Calculated properties

Within PBEsol ΔSCF on HSE06 geometries, an O atom (bonded to 3 Zr at 2.02 to 2.12 Å; 2.8 Å from the defect's centre; 5.6 Å into the amorphous Hf0.5Zr0.5O2 from the interface) at interstitial H (charge -1; 3.0 Å into the amorphous Hf0.5Zr0.5O2 from the interface) in a stack of a-Hf0.5Zr0.5O2/a-SiO2 stack (remark: atoms' shifts narrowly missed their lab check; one small model of the interface) is found to have a core-level O 1s binding-energy shift (relative to the mean line inside the amorphous Hf0.5Zr0.5O2 without the defect) of -0.52 eV, an initial-state part of the O 1s shift (relative to the mean line inside the amorphous Hf0.5Zr0.5O2 without the defect) of -0.45 eV and a final-state (screening) part of the O 1s shift (relative to the mean line inside the amorphous Hf0.5Zr0.5O2 without the defect) of -0.07 eV.
the gas-phase MoH3Cl···SiH4 adduct formed prior to ligand exchange to MoH4 and SiH3Cl (S = 1) was studied in ωB97X-D3(BJ), where its Si-Cl distance (bond that the reaction forms) equals 4.87 Å and its Si-Cl Mayer bond order (bond that the reaction forms) equals 0.03.
An O atom (bonded to 2 Ga and 1 Zn at 1.81 to 2.01 Å) in non-crystalline In–Ga–Zn oxide with [In]:[Ga]:[Zn] = 1:3:2 (undefected host, quenched structure no. 6) was studied in HSE06 on r2SCAN geometries (remark: such values missed their lab check; a learned potential made the glass), where its quadrupole coupling C_Q of ¹⁷O equals 6.35 MHz.
Within optB88-vdW on rev-vdW-DF2 geometries, an ordered monolayer of the amine C12H27N (R-NH2 → RNH2*, R = dodecyl) on bare Rh(111) (4.02 molecules per nm², 1 per cell) (remark: not checked against measurements) is found to have a reaction energy per molecule (from the uncoated surface and the gas, negative if favourable) of -2.48 eV.
Within DD-PBE0 on HSE06 geometries, Mg incorporated on the Al sublattice complexed with Si incorporated on the Al sublattice in θ-aluminium oxide (#12) (charge +1, spin 1/2, on the Al site with 4 O at a mean 1.77 Å and the Al site with 6 O at a mean 1.93 Å, about C1 symmetry, nucleus: Al with 4 O at 1.73 to 1.83 Å, 1.83 Å from the atom with the most spin) (remark: HSE06, which gave the structure, may spread the hole too far) is found to have a quadrupole coupling eQVzz/h of ²⁷Al of 11.3 MHz and a net spin on the atom (in its Voronoi cell) of -0.004 electrons.
An ordered monolayer of the phosphonic acid C12H27O3P (R-PO(OH)2 → RPO3H* + ½ H2, R = dodecyl) on bare RuAl(110) was studied in r2SCAN+rVV10 on rev-vdW-DF2 geometries (remark: not checked against measurements; r2SCAN+rVV10's magnetism here may be an artefact; a small difference, which magnifies errors), where its reaction energy per added molecule (on going from 3.19 to 3.99 per nm², negative if favourable) equals -2.0 eV.
The band of the Mo-O stretch of O bonded to Ge and Mo (one mode per cell) at the reacting site after the step MoO2Cl* → MoO2* + Cl* (earlier: MoO2Cl2 dissociates at its bond to Cl) on pristine Ge(100) in the p(2×2) asymmetric-dimer structure (simulation cell of 1.3 nm²) was studied in rev-vdW-DF2 (remark: the product may have lower forms), where its mean length of the stretching bonds equals 1.881 Å.
Those unreacted O-H bonds that were held in place (5 per cell) around the step O-H* + O-Si(SiCl3)Cl2* → (O)2Si(SiCl3)Cl* + HCl (earlier: Si2Cl6 binds at O-H and loses Cl as HCl; SiCl3 = trichlorosilyl) on a-InGaZnO4 surface at a coverage of 6.9 OH/nm² (simulation cell of 1.2 nm²) was studied in finite-field PBEsol (remark: not checked against measurements; one small patch, and a learned potential made the glass; another conformer than in r2SCAN+rVV10; the product may have lower forms; each bond is taken as a local mode), where its summed infrared intensity of their stretches (after the step, field normal to the surface) equals 192 km/mol.
An N atom (bonded to 1 Al at 1.89 Å and 3 Ga at 1.93 to 1.98 Å; 3.9 Å from the defect's centre; 1.4 Å into the Al0.25Ga0.75N from the interface at the metal face (0001) of Al0.25Ga0.75N) at interstitial H (charge -1; 2.6 Å into the Al0.25Ga0.75N from the interface at the metal face (0001) of Al0.25Ga0.75N) in a stack of Si3N4 on polar Al0.25Ga0.75N surfaces was studied in r2SCAN ΔSCF on HSE06 geometries (remark: atoms' shifts narrowly missed their lab check; one small model of the interface), where its core-level N 1s binding-energy shift (relative to the mean line inside the Al0.25Ga0.75N without the defect) equals -0.49 eV.
Interstitial Pt in 2H-MoS2 (P63/mmc) (in the growth that favours it most, with chemical potentials relative to the elements of -0.09 eV for Pt) was studied in r2SCAN+rVV10 with HSE06 band edges (remark: a lower state may be missing; the defect may not keep this charge in a larger cell; not checked against measurements), where its formation energy with Fermi level at valence band top (charge -1) equals 4.16 eV.
Within PBE0-D3(BJ)//ωB97X-D3(BJ), the gas-phase abstraction Ir(Me-amd)(CO)2 + NH2 → Ir(CH3NC(CH3)NCH2)(CO)2 + NH3 (Me-amd: N,N'-dimethylacetamidinate) (remark: the same calculation in ωB97M-V missed its lab check on transition metals' reaction enthalpies) is found to have a reaction enthalpy at 298 K of -81.5 kJ/mol.
Within r2SCAN+rVV10, the reaction 1/2 F2(g) → F(surface) on F adsorbed on clean Au(111), coverage 4.6 nm⁻² (cell area 0.87 nm²) (remark: this method missed its lab check) is found to have a mean reaction energy (from zero up to this coverage) of -1.96 eV and a mean reaction energy (from 3.4 per nm² up to this coverage) of -1.89 eV.